{"compound": "SnGe4Si", "space_group": "C2", "method": "PET-OMAD-S (machine-learned potential)", "ΔE_f [eV per atom]": 0.14}
{"compound": "hcp Cd", "system": "-4.5% biaxial strain parallel to (0001)", "method": "GGA-PBEsol", "remark": "doubtful", "mean density of states in a window of roughly ±0.2 eV centred on E_F [states/eV per atom]": 0.222, "average Fermi velocity [10⁵ m/s]": 14.73, "total energy per atom referenced to zero strain [meV/atom]": 65.81}
{"compound": "PdNiSn2", "space_group": "P-3m1", "method": "SevenNet-0 (machine-learned potential)", "c44 [GPa]": 33.61, "Poisson's ratio from the Hill-averaged bulk and shear moduli": 0.423, "polycrystalline longitudinal sound velocity [km/s]": 3.877, "aggregate shear-wave velocity V_S [km/s]": 1.415, "Debye temperature (elastic) [K]": 178.5}
{"compound": "famatinite-type Cu3AsSe4", "method": "revTPSS", "mean density of states in a window of roughly ±0.2 eV centred on E_F [states/eV per atom]": 0.279}
{"compound": "GeBi2Te4", "system": "isolated sheet, in-plane strain: +1.6%, biaxial", "method": "r2SCAN meta-GGA", "remark": "doubtful", "ionization potential [eV]": 5.50}
{"compound": "CuAgO", "space_group": "Cmme", "system": "under an applied pressure of 10 GPa", "method": "PBE+D3(BJ)", "remark": "doubtful: it relaxed to a cell whose proportions differ from the given one's by over 8%", "minimum optical phonon frequency ω_min at the Γ point (imaginary modes negative) [cm⁻¹]": -34.95}
{"compound": "In3Ga2AlP6", "space_group": "Cm", "method": "HSEsol", "computed minimum direct band gap [eV]": 1.782}
{"compound": "Ru4Pt", "space_group": "P-3m1", "method": "r2SCAN meta-GGA", "mean atomic volume [Å³ per atom]": 13.9}